{"compound": "SnSi7 (tin silicide)", "space_group": "Cm", "system": "+0.8% biaxial strain in the (001) plane", "method": "DFT-PBEsol", "volume per atom [A^3/atom]": 21.8}